WC-type MoP(0001) grown on rhombohedral Fe2O3(0001) by r²SCAN+rVV10 (remark: this method failed a lab check: work of separation) -> work of separation (WoS) 3.34 J m⁻²
InGaAs (68.75% In)/AlSb interface, (001) orientation, at the in-plane lattice constant of InAs by HSE06 with spin–orbit coupling -> CBO (AlSb − In0.6875Ga0.3125As) 1.340 eV, VBO (In0.6875Ga0.3125As − AlSb) -0.126 eV, computed band gap E_g of In0.6875Ga0.3125As 0.205 eV, computed band gap E_g of AlSb 1.419 eV
rhombohedral GeSb2Te4(0001) grown on tetragonal BaO2(001) by r²SCAN+rVV10 -> work of separation (WoS) 0.34 J m⁻², shortest nearest-neighbour distance across the interface 3.40 angstrom, interface dipole barrier 0.11 eV
C49-TiSi2 in contact with Si(110), with Cl segregation by r²SCAN -> interfacial energy per unit area (γ_int) 0.93 J m⁻²